According to HSE06, an O vacancy with one H inside, in amorphous GaZnO (cation ratio Ga:Zn = 1:1) (N = 4 sites, environment 2 Ga + 2 Zn, mean) (remark: a learned potential made the glass; not checked against measurements; the RPA puts such levels lower in energy; some of its traps are shallow in r2SCAN, and may ionise in a larger cell) has a (+/-) thermodynamic transition level below the conduction band edge of -0.33 eV and a CTL (+1/-1) depth from the CBM, including any downhill hop at each charge of -0.35 eV. At the r²SCAN level, self-trapped holes (a peroxide at charge +2) in amorphous In-Ga-Zn oxide (In:Ga:Zn = 1:4:1) (on atoms within a few Å of an O site at the top of the valence band, originally bonded to Ga at 1.82 Å, Ga at 1.91 Å, In at 2.10 Å) (remark: a learned potential made the glass; not checked against measurements, and a related check on crystals missed; a single hole may be bound too weakly; one site in one model; includes a lasting rearrangement of the glass) shows a (2+/+) thermodynamic transition level below the conduction band edge of 1.51 eV and a (2+/+) thermodynamic transition level above the valence band edge of 0.37 eV. According to HSE06, the N_O defect in melt-quenched amorphous InGaZnO4 (quench rate: 270 K/ps) (O site with bonds of 1.87 Å to Ga, 2.03 and 2.05 Å to Zn and 2.26 Å to In before substitution) (remark: a learned potential made the glass; not checked against measurements, and a related check on crystals missed; a single hole may be bound too weakly; one site in one model) has a (+/0) thermodynamic transition level below the conduction band edge of 0.58 eV, a (0/-) thermodynamic transition level below the conduction band edge of 1.62 eV, a (+/0) thermodynamic transition level above the valence band edge of 1.94 eV and a (0/-) thermodynamic transition level above the valence band edge of 0.90 eV. At the HSE06 level, N on O's site in amorphous In-Ga oxide (In:Ga = 2:1) (at an O site originally bonded to Ga at 1.85 Å, Ga at 1.87 Å, In at 2.30 Å) (remark: a learned potential made the glass; not checked against measurements, and a related check on crystals missed; a single hole may be bound too weakly; one site in one model; may include the glass's own relaxation) shows a (+/0) thermodynamic transition level below the conduction band edge of 0.68 eV, a (0/-) thermodynamic transition level below the conduction band edge of 0.27 eV, a (+/0) thermodynamic transition level above the valence band edge of 1.71 eV and a (0/-) thermodynamic transition level above the valence band edge of 2.11 eV.